Computed values

compound & space group & functional & result & lab value \\
\hline
AlB2-type manganese diboride & - & DFT (r2SCAN) & crystal density 5.38 g/cc; energy above the lowest-energy combination of other phases 3 meV atom⁻¹; E$_{coh}$ 5.54 eV per atom; N(E$_{F}$) 0.08 per eV per atom & density = 5.3 g/cm³ (hexagonal, 298 K) \\
Ac$_{3}$Ge$_{4}$Pt$_{4}$ & No. 12 & PBEsol, harmonic & lowest Γ-point optical phonon frequency (PBEsol, negative if imaginary) 36 cm^-1; highest zone-centre vibrational frequency in PBEsol neglecting LO–TO splitting 220 cm^-1; min ω$_{ph}$(q) over cell-doubling q (PBEsol, < 0 if imaginary) -41 cm^-1; PBEsol minimum phonon frequency ω$_{min}$ (negative if imaginary, otherwise set to 0) -41 cm^-1; highest phonon frequency calculated with PBEsol 224 cm^-1 & - \\